Calculated properties

HISS predicts that N_O+H near the a-SiO₂/a-InGaZnO₄ interface (model 2) (6.4 Å deep in a-InGaZnO₄, measured from interface 1) (remark: one site in one model; includes a wider rearrangement of the stack; an unsure charge correction; its depth differs with its charge; the same calculation in HSE06 missed its lab check) has an Et − Ev (+6/+5), a-InGaZnO₄ of 1.20 eV and an Et − Ev (+5/0), a-InGaZnO₄ of 2.08 eV. r2SCAN meta-GGA predicts that V_O–S complex near the a-HfO₂/a-InGaZnO₄ interface (0.0 Å deep in a-HfO₂, measured from interface 1) (remark: one site in one model; the glass itself may hold the carrier; includes a wider rearrangement of the stack; the same calculation in HSE06 missed its lab check) has an Et − Ev (+4/+2), a-InGaZnO₄ of 1.44 eV. HSE06 hybrid DFT predicts that an O vacancy with added N near the interface of amorphous Al2O3 on amorphous InGaZnO4 (2.0 Å into the amorphous Al2O3 from interface 2) (remark: one site in one model; a metastable level; the glass itself may hold the carrier; this method missed its lab check) has an Et − Ev (+3/+2), a-InGaZnO₄ of 0.52 eV.